Simulation summary

| compound | space group | case | functional | density of states within about 0.4 eV of the Fermi level [states/eV per atom] |
|---|---|---|---|---|
| orthorhombic Sc-Pt-Pd compound Sc<sub>5</sub>PtPd<sub>2</sub> | #69 | neutral point defect Pd<sub>Pt</sub>, supercell of 32 atoms | LDA | 1.200 |
| double perovskite Ba<sub>2</sub>CaReO<sub>6</sub> | #87 | vanadium at the rhenium position, substituted fraction x = 1/4 | r2SCAN | 0.356 |